DFT results

Compound, Symmetry, System, Functional, Vibrational energy ħω of F in the fixed host (lower of two modes across the path) [meV], Vibrational energy ħω of F in the fixed host (higher of two modes across the path) [meV]
V2N, P-31m, "interstitial fluorine diffusion, at the highest saddle for diffusion within the (001) plane, F next to 6 V and 2 N", r2SCAN, 39, 61